Relaxed structures from a DFT study of interstitial Cr in InAlP2 (P-4m2)

They can include metastable forms and reference structures, such as a clean host or a free molecule. Learned potentials proposed many of the starting structures, and made any amorphous part.

A periodic cell (Al24CrIn24P48, atomic moments summing to 3.5 μB), relaxed in r2SCAN:
97
Lattice="0 8.0328 11.3876 8.0328 -12.0491 0 8.0328 12.0491 0" pbc="T T T"
In 8.034 -4.007 -0.001
In 8.058 -0.004 0
In 12.037 -0.002 0.003
Cr 2.013 1.994 0.029
In 8.056 4.02 0.001
In 12.038 4.02 0.002
P 8.035 2.006 1.541
P 12.049 2.007 1.545
P 8.042 -10.031 1.561
P 8.028 -6.004 1.571
P 4.022 -2.028 1.566
P 8.034 -2.007 1.557
P 12.049 -2.008 1.558
P 4.001 2.009 1.554
P 4.021 6.046 1.57
P 8.035 6.022 1.556
P 12.05 6.021 1.558
P 8.029 10.028 1.561
Al 6.034 2.004 2.847
Al 10.04 2.006 2.846
Al 6.017 -6.024 2.865
Al 10.041 -6.024 2.86
Al 6.031 -2.013 2.862
Al 10.04 -2.009 2.856
Al 2.004 2.015 2.933
Al 14.048 2.006 2.854
Al 6.033 6.025 2.862
Al 10.041 6.023 2.855
Al 6.02 10.037 2.86
Al 10.041 10.043 2.855
P 10.045 -4.019 4.144
P 6.029 0 4.141
P 10.045 0 4.14
P 14.063 0 4.141
P 6.026 4.007 4.135
P 10.044 4.01 4.137
P 14.062 4.01 4.141
P 6.028 8.03 4.148
P 10.046 8.034 4.14
P 6.029 -4.019 4.152
P 2.013 -0.013 4.159
P 2.012 4.032 4.159
In 8.033 -8.015 5.693
In 8.04 -4.02 5.695
In 4.027 0.004 5.696
In 8.041 0.003 5.69
In 12.053 0.001 5.689
In 4.027 4.032 5.692
In 8.039 4.006 5.685
In 12.05 4.004 5.688
In 4.02 8.027 5.693
In 8.041 8.03 5.692
In 12.051 8.032 5.696
In 8.033 12.051 5.695
P 8.031 -2.008 7.244
P 4.016 2.018 7.236
P 8.035 6.013 7.233
P 12.049 6.013 7.236
P 4.02 10.038 7.243
P 8.036 10.038 7.242
P 12.051 10.041 7.244
P 8.036 14.066 7.235
P 8.039 -6.018 7.262
P 8.037 2.004 7.25
P 12.047 2 7.251
P 4.013 6.029 7.258
Al 6.026 -2.01 8.539
Al 10.041 -2.009 8.518
Al 6.02 2.018 8.534
Al 6.03 6.013 8.534
Al 10.041 6.013 8.533
Al 14.053 6.013 8.537
Al 6.027 10.038 8.536
Al 10.042 10.037 8.541
Al 6.03 14.064 8.534
Al 10.041 14.059 8.535
Al 10.043 2.018 8.55
Al 2.011 6.008 8.558
P 5.996 0.004 9.815
P 2.012 4.006 9.843
P 6.028 4.014 9.837
P 10.043 4.014 9.844
P 14.061 4.012 9.837
P 2.022 8.019 9.843
P 6.068 8.024 9.812
P 10.048 8.023 9.824
P 14.027 8.025 9.817
P 6.062 12.049 9.815
P 10.047 12.049 9.825
P 10.046 0.002 9.854
In 7.957 0.077 11.373
In 4.021 4.006 11.386
In 12.055 4.027 11.386
In 4.11 7.956 11.364
In 15.995 7.971 11.363
In 4.103 12.128 11.374
In 8.036 16.057 11.385

A periodic cell (Al24CrIn24P48, charge +1, atomic moments summing to 3.7 μB), relaxed in r2SCAN:
97
Lattice="0 8.0328 11.3876 8.0328 -12.0491 0 8.0328 12.0491 0" pbc="T T T"
In 8.03 -4.005 0.003
In 4.022 0.001 0.003
In 8.03 0 0.001
In 12.038 0.002 0.004
In 8.031 4.009 -0.001
P 8.029 -9.988 1.518
P 8.029 -6.023 1.547
P 4.027 -2.012 1.542
P 12.031 -2.011 1.541
P 4.027 2.015 1.539
P 12.031 2.015 1.54
P 4.012 6.024 1.548
P 8.029 6.02 1.549
P 12.045 6.024 1.548
P 8.029 9.99 1.522
P 8.03 -2.003 1.554
P 8.029 2.005 1.55
Al 6.018 -6.019 2.84
Al 10.037 -6.02 2.841
Al 6.025 -2.012 2.849
Al 10.031 -2.012 2.85
Al 6.026 2.015 2.848
Al 10.03 2.014 2.849
Al 2.047 2.054 2.844
Al 14.009 2.053 2.845
Al 6.017 6.021 2.842
Al 10.038 6.021 2.842
Al 5.976 10 2.847
Al 10.08 9.999 2.847
Cr 8.027 12.052 2.844
P 6.024 -4.018 4.14
P 10.038 -4.018 4.14
P 6.026 0.001 4.135
P 10.035 0.001 4.136
P 2.009 4.031 4.149
P 6.026 4.019 4.139
P 10.035 4.019 4.139
P 14.052 4.032 4.148
P 6.02 8.02 4.148
P 10.041 8.02 4.149
P 2.057 0.002 4.167
P 14.001 0.003 4.168
In 8.03 -8.021 5.69
In 8.031 -4.014 5.69
In 4.082 0.001 5.747
In 8.03 0.003 5.693
In 11.977 0.001 5.749
In 4.024 4.025 5.689
In 8.03 4.017 5.693
In 12.037 4.024 5.689
In 4.008 8.028 5.691
In 8.03 8.024 5.692
In 12.053 8.029 5.692
In 8.03 12.052 5.791
P 8.028 -6.021 7.242
P 8.029 -2.007 7.24
P 4.016 2.023 7.244
P 8.029 2.008 7.24
P 12.042 2.024 7.245
P 4.019 6.025 7.241
P 8.028 6.022 7.242
P 12.039 6.025 7.241
P 12.041 10.028 7.25
P 4.016 10.028 7.25
P 8.029 10.017 7.261
P 8.03 14.088 7.261
Al 6.021 -2.007 8.531
Al 10.034 -2.007 8.532
Al 6.024 2.02 8.538
Al 10.032 2.022 8.538
Al 2.008 6.02 8.524
Al 6.023 6.024 8.541
Al 10.033 6.024 8.54
Al 14.047 6.02 8.525
Al 6.01 14.057 8.543
Al 10.046 14.057 8.543
Al 6.016 10.038 8.553
Al 10.039 10.038 8.554
P 6.006 0.003 9.818
P 10.054 0.004 9.817
P 2.021 4.019 9.826
P 6.027 4.019 9.838
P 10.035 4.02 9.839
P 14.04 4.019 9.826
P 2.032 8.029 9.818
P 6.023 8.029 9.839
P 10.037 8.029 9.838
P 14.027 8.03 9.818
P 6.024 12.051 9.833
P 10.037 12.052 9.833
In 8.03 -4.017 11.285
In 8.03 0.068 11.321
In 8.03 16 11.328
In 4.023 4.011 11.386
In 12.039 4.011 11.386
In 4.018 12.058 11.383
In 12.042 12.058 11.383

A periodic cell (Al24CrIn24P48, charge +3, atomic moments summing to 2.6 μB), relaxed in r2SCAN:
97
Lattice="0 8.0328 11.3876 8.0328 -12.0491 0 8.0328 12.0491 0" pbc="T T T"
In 4.045 -4.029 0.002
In 12.031 -4.027 0.002
In 4.039 0 0
In 8.038 0.002 0
In 12.036 0.002 0.003
In 8.037 4.024 0
In 12.039 4.029 0
P 4.048 -2.008 1.539
P 8.037 -2.02 1.538
P 12.022 -2.008 1.54
P 4.05 2.011 1.533
P 8.037 2.017 1.544
P 12.022 2.01 1.54
P 4.021 6.024 1.548
P 12.052 6.023 1.55
P 8.035 -10.051 1.575
P 8.038 -6.048 1.562
P 8.036 6.046 1.568
P 8.032 10.052 1.572
Al 6.016 -6.016 2.843
Al 10.056 -6.015 2.844
Al 6.047 -2.022 2.846
Al 10.022 -2.022 2.848
Al 6.045 2.025 2.847
Al 2.102 2.109 2.84
Al 13.974 2.107 2.841
Al 6.015 6.016 2.847
Al 10.055 6.015 2.848
Al 5.941 9.94 2.842
Al 10.13 9.942 2.842
Cr 8.033 12.045 2.842
Al 10.024 2.022 2.851
P 6.037 -4.019 4.138
P 10.039 -4.019 4.14
P 2.002 0.004 4.131
P 6.041 0.001 4.118
P 10.033 -0.001 4.122
P 14.069 0.001 4.136
P 6.042 4.018 4.142
P 10.033 4.018 4.143
P 2.022 4.045 4.165
P 14.055 4.045 4.163
P 6.024 8.004 4.167
P 10.049 8.004 4.166
In 8.037 -8.014 5.693
In 8.037 -4.019 5.688
In 4.124 0.005 5.736
In 8.036 0.003 5.696
In 11.954 0.002 5.735
In 4.048 4.035 5.694
In 8.038 4.022 5.703
In 12.03 4.033 5.691
In 4 8.014 5.695
In 8.037 8.014 5.704
In 12.074 8.013 5.692
In 8.041 12.051 5.854
P 8.036 -6.018 7.243
P 8.036 -2.012 7.232
P 4.012 2.025 7.239
P 8.037 2.006 7.242
P 12.061 2.026 7.237
P 12.043 6.021 7.248
P 4.036 10.028 7.23
P 12.035 10.028 7.226
P 4.03 6.022 7.25
P 8.037 6.02 7.254
P 8.036 9.999 7.275
P 8.037 14.105 7.275
Al 6.024 -1.999 8.506
Al 10.046 -2.001 8.507
Al 6.034 2.011 8.534
Al 10.042 2.014 8.53
Al 2.016 6.02 8.514
Al 6.033 6.025 8.547
Al 10.04 6.027 8.546
Al 14.054 6.019 8.512
Al 6.019 10.038 8.56
Al 10.05 10.04 8.56
Al 6.015 14.055 8.553
Al 10.054 14.055 8.556
P 6.004 -0.014 9.826
P 10.073 -0.012 9.821
P 2.044 4.033 9.836
P 6.033 4.009 9.831
P 10.043 4.01 9.83
P 14.033 4.033 9.835
P 2.06 8.037 9.804
P 6.033 8.031 9.841
P 10.043 8.032 9.841
P 14.011 8.037 9.801
P 6.035 12.053 9.836
P 10.041 12.052 9.838
In 8.035 -4.008 11.208
In 8.041 0.095 11.289
In 8.038 15.967 11.294
In 8.039 4.008 11.377
In 4.035 12.064 11.384

A periodic cell (Al12CrIn12P24, charge +2, atomic moments summing to 3.2 μB), relaxed in r2SCAN with forces of up to 0.11 eV/Å left:
49
Lattice="-4.0164 -8.0328 -5.6938 4.0164 -8.0328 5.6938 -8.0328 4.0164 5.6938" pbc="T T T"
Al -2.023 -10.032 -2.846
Al -6.029 -6.043 -2.847
Al -2.015 -6.033 -2.744
P -2.043 -12.05 -1.578
P -6.015 -8.034 -1.563
P -5.967 -4.028 -1.579
P -2.01 -8.053 -1.533
P -2.002 -4.015 -1.528
In -0.105 -11.953 -0.006
In -4.023 -8.031 0
In -0.007 -8.02 0.016
In -7.911 -4.128 -0.014
In -3.999 -4.015 0.03
In 0.007 -4.033 0.013
In -0.105 -0.113 -0.005
P 0.046 -14.067 1.526
P -3.995 -10.042 1.538
P -8.073 -2.006 1.548
P -0.007 -10.02 1.572
P -8.031 -6.068 1.576
P -4.01 -6.038 1.56
P 0.002 -6.024 1.555
P -4.025 -2.002 1.559
P -0.016 -2.038 1.572
Al -6.014 -10.04 2.738
Al -6.007 -5.999 2.823
Al -1.999 -6.013 2.842
Al 1.992 -10.059 2.864
Al -2.015 -10.037 2.856
Al -6.005 -1.999 2.862
Al -2.025 -2.016 2.864
P -1.974 -8.024 4.126
P 1.978 -8.033 4.119
P -6.047 -4.022 4.144
P -2.022 -4.022 4.138
P -6.035 0.016 4.142
P -6.018 -12.011 4.178
P -6.021 -8.073 4.179
Cr -5.986 -10.044 5.676
In 0.002 -8.031 5.713
In -3.905 -7.906 5.687
In -4.021 -3.993 5.674
In -0.023 -4.013 5.681
In -4.007 -0.011 5.665
P 0.005 -6.005 7.246
P -4.028 -2 7.235
P -4.026 -5.973 7.273
Al -2.001 -6.041 8.517
Al -6.028 -2.007 8.53

A periodic cell (Al12CrIn12P24, atomic moments summing to 3.4 μB), relaxed in r2SCAN:
49
Lattice="-4.0164 -8.0328 -5.6938 4.0164 -8.0328 5.6938 -8.0328 4.0164 5.6938" pbc="T T T"
In -4.072 -8.033 -5.577
Al -2.024 -10.039 -2.795
Al -6.024 -6.042 -2.798
Al -2.024 -6.012 -2.785
P -2.011 -12.051 -1.514
P -6.069 -8.037 -1.514
P -2.01 -8.029 -1.513
P -5.993 -4.008 -1.489
P -2.04 -4.008 -1.493
In -8.064 -8.03 0.047
In -4.04 -7.993 -0.014
In -0.023 -12.038 0.06
In -0.009 -8.027 0.05
In -8.053 -4.003 0.123
In -4.002 -4.014 0.116
In -0.028 -4.016 0.056
P -0.008 -14.036 1.615
P -4.048 -9.992 1.576
P -0.008 -10.029 1.602
P -8.053 -6.037 1.606
P -4.049 -6.048 1.609
P -0.025 -6.024 1.605
P -8.053 -1.977 1.615
P -4.046 -1.978 1.61
P -0.022 -2.023 1.625
Cr -4.038 -12.049 2.89
Al -6.09 -10.004 2.897
Al -2.005 -10.01 2.882
Al 1.994 -10.041 2.899
Al -6.051 -6.026 2.905
Al -2.034 -6.032 2.885
Al 1.988 -6.023 2.886
Al -6.048 -1.996 2.905
Al -2.039 -2.005 2.896
P -6.1 -12.041 4.206
P -6.056 -8.024 4.198
P -2.052 -8.024 4.179
P 2.015 -8.028 4.18
P -6.046 -4.011 4.177
P -2.063 -4.021 4.165
P -6.058 0 4.201
In -0.021 -8.072 5.675
In -4.044 -8.023 5.74
In -4.048 -4.016 5.743
In -0.032 -4.019 5.657
P -0.028 -6.075 7.273
P -4.047 -6.02 7.287
P -4.051 -2.004 7.279
Al -2.064 -6.053 8.588

A periodic cell (Al24CrIn24P48, atomic moments summing to 3.4 μB), relaxed in r2SCAN:
97
Lattice="0 8.0328 11.3876 8.0328 -12.0491 0 8.0328 12.0491 0" pbc="T T T"
In 12.052 -4.008 0.003
In 0.002 0.006 0.008
In 8.044 0.001 0.003
In 12.051 0.001 0.001
In 8.029 8.035 0.005
P 8.012 -10.032 1.543
P 8.025 -6.025 1.546
P 3.999 -2.073 1.526
P 8.038 -2.013 1.537
P 8.039 2.014 1.536
P 12.046 2.008 1.548
P 3.999 2.069 1.529
P 4.009 6.025 1.549
P 8.025 6.025 1.547
P 12.043 6.022 1.546
P 8.014 10.044 1.546
P 12.044 -2.005 1.553
Al 6.02 -6.026 2.838
Al 10.032 -6.024 2.838
Al 6.056 -2.045 2.832
Al 10.038 -2.015 2.843
Cr 4.022 0 2.842
Al 1.964 2.049 2.841
Al 6.057 2.044 2.833
Al 10.041 2.014 2.839
Al 14.048 2.014 2.849
Al 6.02 6.027 2.84
Al 10.034 6.025 2.836
Al 6.016 10.037 2.848
Al 10.001 10.008 2.838
P 6.027 -4.027 4.142
P 10.042 -4.021 4.138
P 10.046 -0.001 4.125
P 14.059 -0.001 4.137
P 2.002 4.028 4.147
P 6.026 4.024 4.144
P 10.046 4.018 4.133
P 14.055 4.02 4.139
P 6.026 8.029 4.14
P 10.04 8.023 4.141
P 1.958 0.001 4.168
P 6.065 -0.004 4.159
In 8.028 -8.017 5.697
In 8.038 -4.015 5.692
In 8.094 0.001 5.737
In 12.05 0.005 5.689
In 4.016 4.031 5.69
In 8.043 4.024 5.686
In 12.051 4.02 5.695
In 4.019 8.037 5.693
In 8.035 8.028 5.695
In 12.051 8.029 5.689
In 4.017 0.008 5.799
In 7.98 12.053 5.754
P 8.022 -6.016 7.246
P 8.029 2.02 7.239
P 12.042 2.009 7.24
P 4.01 6.029 7.242
P 8.035 6.021 7.238
P 12.045 6.026 7.241
P 4.012 10.044 7.239
P 8.022 14.078 7.248
P 8.026 -2.019 7.251
P 4.007 2.044 7.262
P 8.03 10.028 7.251
P 12.042 10.016 7.26
Al 6.022 -2.01 8.547
Al 10.04 -2.009 8.532
Al 6.029 2.008 8.533
Al 10.038 2.017 8.533
Al 2.001 6.025 8.528
Al 6.027 6.019 8.518
Al 10.04 6.022 8.534
Al 14.05 6.027 8.54
Al 6.02 10.038 8.529
Al 10.034 10.036 8.546
Al 6.015 14.07 8.535
Al 10.027 14.06 8.538
P 6.024 0.003 9.827
P 10.029 0.002 9.818
P 1.994 4.019 9.826
P 6.043 4.016 9.818
P 10.048 4.015 9.831
P 14.056 4.019 9.836
P 1.997 8.031 9.826
P 6.054 8.024 9.812
P 10.045 8.026 9.833
P 14.061 8.031 9.839
P 6.044 12.049 9.812
P 10.045 12.05 9.825
In 4.023 3.957 11.33
In 4.037 8.031 11.312
In 4.024 12.112 11.329
In 8.03 0.009 11.385
In 8.045 4.012 11.384
In 12.052 12.045 11.384
In 8.043 12.059 11.382

A periodic cell (Al12CrIn12P24, charge +3, net moment 3 μB), relaxed in HSE06:
49
Lattice="-4.0164 -8.0328 -5.6938 4.0164 -8.0328 5.6938 -8.0328 4.0164 5.6938" pbc="T T T"
Al -6.103 -5.933 -2.852
Cr -4.042 -8.038 -2.845
P -2.038 -8.032 -1.574
P -2.043 -12.089 -1.542
P -6.02 -8.032 -1.537
P -6.021 -3.998 -1.526
P -2.027 -3.984 -1.545
In -8.024 -4.001 0.013
In -4.021 -4.016 0.007
In -3.971 -8.03 0.194
P -8.001 -6.008 1.54
P -7.997 -1.995 1.531
P -4.034 -2.008 1.534
P 0.003 -14.088 1.566
P -4.02 -10.089 1.574
P -0.025 -10.097 1.556
P -4.025 -5.977 1.585
P -0.024 -5.963 1.553
P 0 -1.988 1.564
Al -6.032 -10.043 2.843
Al -9.951 -6.109 2.848
Al -2.088 -2.099 2.847
Al -6.016 -2.014 2.85
Al -9.938 -1.926 2.837
Al -2.022 -10.04 2.872
Al -6.029 -6.033 2.875
Al -2.023 -6.027 2.872
P -5.968 -12.054 4.116
P -5.984 -8.051 4.139
P -1.999 -8.033 4.137
P 1.943 -8.041 4.099
P -6.06 -4.017 4.143
P -5.958 0.013 4.116
P -2.027 -4.038 4.168
In -8.013 -7.969 5.582
In -7.993 -0.061 5.571
In -3.987 -8.018 5.69
In -0.017 -8.037 5.694
In -4.041 -4.031 5.699
In -0.024 -4.019 5.696
In -7.941 -4.015 5.797
In -4.059 -0.014 5.77
P -4.015 -6.027 7.231
P -0.016 -6.029 7.218
P -4.015 -2.037 7.242
Al -6.01 -6.029 8.506
Al -2.008 -6.018 8.512
Al -6.022 -2.016 8.515
In -4.022 -4.012 11.171

A periodic cell (Al12CrIn12P24, charge +2, net moment 4 μB), relaxed in HSE06:
49
Lattice="-4.0164 -8.0328 -5.6938 4.0164 -8.0328 5.6938 -8.0328 4.0164 5.6938" pbc="T T T"
Cr -3.974 -8.038 -2.899
Al -6.049 -5.97 -2.848
P -1.994 -12.07 -1.551
P -1.994 -3.994 -1.556
P -5.999 -8.043 -1.517
P -1.954 -8.023 -1.513
P -5.986 -4.009 -1.535
In -3.989 -12.049 0.001
In -7.985 -4.007 0.011
In -3.984 -4.021 0.004
In -8.041 -8.045 0.067
In -3.979 -8.03 0.149
P 0.044 -14.038 1.539
P 0.027 -10.079 1.548
P -7.969 -6.009 1.548
P -7.967 -2.001 1.538
P -3.996 -2.01 1.531
P 0.027 -2.032 1.538
P -3.972 -10.077 1.57
P -3.978 -5.988 1.58
P 0.03 -5.977 1.553
Al -5.984 -10.043 2.843
Al -9.943 -6.075 2.843
Al -2.042 -2.076 2.848
Al -9.932 -1.948 2.833
Al -1.971 -10.045 2.864
Al -5.981 -6.021 2.871
Al -1.972 -6.027 2.865
Al -5.978 -2.018 2.852
P -5.938 -12.057 4.12
P -5.947 -8.044 4.134
P -1.962 -8.037 4.138
P 1.996 -8.037 4.102
P -5.944 0.006 4.125
P -5.999 -4.014 4.154
P -1.977 -4.034 4.161
In -7.977 -7.97 5.594
In -7.982 -0.056 5.591
In -3.953 -8.026 5.693
In 0.028 -8.037 5.692
In -3.986 -4.03 5.696
In -7.936 -4.008 5.761
P -3.973 -6.029 7.235
P 0.029 -6.029 7.22
P -3.971 -2.034 7.245
Al -5.976 -6.03 8.508
Al -1.967 -6.027 8.518
Al -5.98 -2.007 8.519
In -3.982 -4.005 11.206

A periodic cell (Al12CrIn12P24, charge +1, net moment 5 μB), relaxed in HSE06:
49
Lattice="-4.0164 -8.0328 -5.6938 4.0164 -8.0328 5.6938 -8.0328 4.0164 5.6938" pbc="T T T"
Cr -3.981 -8.029 -2.852
Al -6.027 -5.988 -2.853
P -1.979 -12.058 -1.558
P -1.981 -4.012 -1.559
P -6.044 -8.034 -1.522
P -1.912 -8.03 -1.516
P -5.99 -4.012 -1.541
In -3.98 -12.05 -0.007
In -7.991 -4.013 0.006
In -3.978 -4.017 -0.006
In -8.051 -8.039 0.061
In -3.978 -8.03 0.091
P 0.036 -14.005 1.505
P 0.036 -2.062 1.508
P -7.977 -2.002 1.537
P -3.986 -2.013 1.533
P -3.973 -10.064 1.557
P 0.037 -10.054 1.556
P -7.98 -6.015 1.553
P -3.975 -5.999 1.562
P 0.035 -6.01 1.555
Al -5.98 -10.043 2.845
Al -9.971 -6.053 2.844
Al -9.963 -1.978 2.832
Al -5.978 -2.017 2.844
Al -2.009 -2.048 2.842
Al -1.969 -10.044 2.855
Al -5.979 -6.022 2.857
Al -1.97 -6.026 2.855
P -5.959 -12.054 4.127
P -5.966 -8.036 4.133
P -1.965 -8.035 4.136
P 2.019 -8.039 4.118
P -5.979 -4.016 4.147
P -5.968 -0.001 4.126
P -1.974 -4.026 4.152
In -7.986 -7.97 5.629
In -7.989 -0.061 5.627
In -3.963 -8.028 5.691
In 0.034 -8.038 5.689
In -3.975 -4.022 5.698
In -7.926 -4.016 5.753
P -3.973 -6.028 7.239
P 0.031 -6.026 7.22
P -3.975 -2.023 7.254
Al -5.978 -6.032 8.525
Al -1.964 -6.026 8.526
Al -5.986 -2.011 8.534
In -3.98 -4.017 11.283

A periodic cell (Al12CrIn12P24, net moment 4 μB), relaxed in HSE06:
49
Lattice="-4.0164 -8.0328 -5.6938 4.0164 -8.0328 5.6938 -8.0328 4.0164 5.6938" pbc="T T T"
Al -2.011 -10.032 -2.851
Al -6.038 -6.036 -2.85
Al -2.001 -6.026 -2.805
P -2.041 -12.044 -1.565
P -6.016 -8.038 -1.557
P -5.986 -4.022 -1.57
P -2.009 -8.039 -1.546
P -2.001 -4.014 -1.543
In -0.079 -11.975 0
In -4.018 -8.028 0.001
In -0.001 -8.021 -0.001
In -7.942 -4.098 0.001
In -4 -4.024 0.01
In -0.072 -0.079 -0.005
P -4.015 -10.037 1.544
P 0.003 -6.025 1.55
P -8.014 -2.009 1.546
P -4.01 -2.008 1.539
P -0.001 -14.059 1.552
P -0.013 -10.015 1.563
P -8.025 -6.057 1.565
P -4.013 -6.031 1.555
P -0.003 -2.037 1.557
Al 1.999 -10.051 2.847
Al -6.027 -10.04 2.807
Al -2.004 -6.014 2.846
Al -6 -2.01 2.849
Al -2.014 -2.014 2.849
Al -2.024 -10.035 2.853
Al -6.013 -6.011 2.855
P -6.017 -12.055 4.142
P -6.025 -8.029 4.145
P -1.99 -8.023 4.137
P 1.982 -8.036 4.129
P -6.033 -4.011 4.143
P -2.016 -4.015 4.148
P -6.022 -0.006 4.143
Cr -6.017 -10.051 5.705
In -0.001 -8.027 5.706
In -3.944 -7.947 5.706
In -4.023 -4.005 5.689
In -0.018 -4.014 5.699
In -8.022 -0.016 5.69
In -4.008 -0.008 5.681
P -0.008 -6.017 7.245
P -4.026 -2.004 7.235
P -4.018 -5.986 7.266
Al -6.024 -2.006 8.538
Al -2.003 -6.039 8.55

A periodic cell (Al12CrIn12P24, charge +4, net moment 2 μB), relaxed in HSE06:
49
Lattice="-4.0164 -8.0328 -5.6938 4.0164 -8.0328 5.6938 -8.0328 4.0164 5.6938" pbc="T T T"
Al -6.139 -5.912 -2.854
Cr -4.015 -8.034 -2.849
P -5.962 -8.036 -1.611
P -2.062 -8.034 -1.598
P -2.048 -12.099 -1.541
P -6.023 -3.991 -1.528
P -2.027 -3.971 -1.538
In -8.023 -3.99 0.012
In -4.029 -4.019 0.006
In -4.016 -8.033 0.218
P -7.979 -5.997 1.539
P -7.99 -1.991 1.533
P -4.045 -2.008 1.521
P 0.01 -14.12 1.601
P -4.02 -10.097 1.572
P -0.025 -10.097 1.578
P -4.026 -5.973 1.585
P -0.021 -5.967 1.57
P 0.005 -1.953 1.597
Al -6.024 -10.045 2.849
Al -9.931 -6.134 2.844
Al -2.122 -2.125 2.842
Al -6.014 -2.017 2.848
Al -9.918 -1.901 2.839
Al -2.03 -10.034 2.877
Al -6.018 -6.042 2.888
Al -2.03 -6.036 2.874
P -5.962 -12.05 4.121
P -5.984 -8.062 4.15
P -2.004 -8.034 4.138
P 1.942 -8.035 4.099
P -6.069 -4.018 4.139
P -5.944 0.025 4.104
P -2.036 -4.048 4.163
In -8.021 -7.922 5.568
In -7.99 -0.11 5.556
In -3.984 -8.014 5.693
In -0.022 -8.036 5.686
In -4.047 -4.043 5.695
In -0.036 -4.017 5.688
In -7.919 -4.02 5.818
In -4.108 -0.015 5.81
P -4.011 -6.028 7.233
P -0.025 -6.027 7.203
P -3.996 -2.049 7.235
Al -5.997 -6.02 8.507
Al -2.007 -6 8.505
Al -6.007 -2.019 8.511
In -4.021 -4.016 11.155

A periodic cell (Al12CrIn12P24, charge +6), relaxed in HSE06:
49
Lattice="-4.0164 -8.0328 -5.6938 4.0164 -8.0328 5.6938 -8.0328 4.0164 5.6938" pbc="T T T"
P -4.001 -6.189 -4.04
Cr -3.997 -8.039 -2.824
Al -6.137 -5.881 -2.843
P -5.837 -8.04 -1.631
P -2.153 -8.027 -1.626
P -2.048 -12.094 -1.532
P -5.993 -3.994 -1.496
P -2.021 -3.973 -1.532
In -7.999 -3.987 0.033
In -4.003 -4.013 0.03
In -4.011 -8.034 0.315
P -7.967 -1.991 1.549
P -4.024 -2 1.533
P -4.003 -10.127 1.596
P -0.016 -10.111 1.614
P -7.959 -5.985 1.566
P -0.015 -5.954 1.607
P -4.013 -5.949 1.611
P 0.016 -1.849 1.65
Al -9.904 -6.149 2.849
Al -2.124 -2.152 2.849
Al -9.893 -1.873 2.827
Al -6.011 -10.042 2.866
Al -2.019 -10.037 2.904
Al -6 -6.042 2.917
Al -2.023 -6.041 2.902
Al -5.991 -2.024 2.865
P -5.92 -12.047 4.135
P 1.934 -8.039 4.108
P -5.909 0.03 4.096
P -5.956 -8.067 4.16
P -1.996 -8.04 4.153
P -6.058 -4.018 4.152
P -2.014 -4.046 4.185
In -8.002 -7.82 5.512
In -7.964 -0.22 5.493
In -3.968 -8.005 5.717
In -0.02 -8.039 5.695
In -4.034 -4.043 5.708
In -0.021 -4.03 5.708
In -7.814 -4.02 5.908
In -4.184 -0.019 5.893
P -0.001 -6.041 7.216
P -3.985 -6.022 7.251
P -3.978 -2.061 7.262
Al -5.968 -6.02 8.51
Al -1.986 -5.991 8.515
Al -5.988 -2.019 8.526
In -4.008 -4.006 11.098

A periodic cell (Al12CrIn12P24, charge +6), relaxed in HSE06:
49
Lattice="-4.0164 -8.0328 -5.6938 4.0164 -8.0328 5.6938 -8.0328 4.0164 5.6938" pbc="T T T"
Cr -3.989 -8.04 -2.83
Al -6.095 -5.913 -2.815
P -5.945 -8.037 -1.58
P -2.031 -8.028 -1.585
P -2.008 -12.106 -1.529
P -6.015 -3.981 -1.503
P -1.991 -3.959 -1.508
In -8.015 -3.98 0.013
In -4.007 -4.011 -0.017
In -3.989 -8.028 0.204
P 0.025 -14.116 1.621
P -3.995 -10.106 1.595
P -0.013 -10.093 1.583
P -7.967 -6.005 1.553
P -4.007 -5.963 1.622
P -0.003 -5.974 1.578
P -7.982 -1.954 1.572
P -4.028 -2.001 1.581
P 0.025 -1.954 1.616
Al -6.001 -10.067 2.864
Al -1.996 -10.043 2.882
Al -9.916 -6.136 2.866
Al -6.015 -6.035 2.896
Al -1.988 -6.029 2.875
Al -2.077 -2.122 2.874
Al -6.009 -2 2.89
Al -9.926 -1.884 2.871
P -5.954 -12.053 4.145
P -5.995 -8.064 4.138
P -1.991 -8.033 4.133
P 1.971 -8.032 4.118
P -6.074 -4.02 4.145
P -5.938 0.024 4.139
P -2.019 -4.059 4.181
In -3.986 -8.004 5.63
In -8.002 -7.936 5.603
In -7.97 -0.096 5.603
In -0.008 -8.039 5.652
In -4.049 -4.05 5.651
In -0.002 -4.024 5.662
In -7.913 -4.019 5.837
In -4.073 -0.033 5.795
P -4.004 -6.04 7.297
P 0.001 -6.034 7.255
P -3.983 -2.077 7.273
Al -6.024 -6.017 8.537
Al -6.012 -2.023 8.526
Al -1.982 -6.011 8.555
In -4.005 -4.009 11.189

A periodic cell (Al12CrIn12P24, charge +6, net moment 4 μB), relaxed in HSE06:
49
Lattice="-4.0164 -8.0328 -5.6938 4.0164 -8.0328 5.6938 -8.0328 4.0164 5.6938" pbc="T T T"
Cr -3.99 -8.034 -2.842
Al -6.096 -5.916 -2.819
P -5.941 -8.037 -1.588
P -2.036 -8.031 -1.586
P -2.014 -12.103 -1.528
P -6.015 -3.984 -1.509
P -1.995 -3.962 -1.512
In -8.012 -3.986 0.013
In -4.009 -4.014 -0.025
In -3.992 -8.025 0.199
P 0.027 -14.117 1.619
P -3.999 -10.098 1.598
P -0.014 -10.092 1.586
P -7.965 -6.007 1.557
P -4.004 -5.963 1.621
P -0.001 -5.969 1.582
P -7.98 -1.962 1.573
P -4.024 -2.006 1.579
P 0.028 -1.954 1.614
Al -6.001 -10.061 2.872
Al -1.999 -10.041 2.882
Al -9.918 -6.134 2.866
Al -6.01 -6.039 2.898
Al -1.987 -6.022 2.876
Al -2.071 -2.121 2.872
Al -6.007 -2.01 2.888
Al -9.923 -1.89 2.871
P -5.955 -12.051 4.148
P -1.989 -8.03 4.132
P 1.967 -8.033 4.116
P -5.938 0.019 4.137
P -5.992 -8.061 4.15
P -2.013 -4.053 4.181
P -6.077 -4.024 4.151
In -3.98 -8.008 5.642
In -0.007 -8.039 5.649
In -8.008 -7.931 5.602
In -4.044 -4.049 5.65
In -7.975 -0.1 5.597
In -0.003 -4.021 5.668
In -7.918 -4.017 5.843
In -4.077 -0.032 5.796
P -4.003 -6.03 7.298
P -0.002 -6.036 7.254
P -3.982 -2.073 7.277
Al -6.024 -6.017 8.537
Al -6.011 -2.022 8.53
Al -1.984 -6.009 8.556
In -4.01 -4.016 11.186
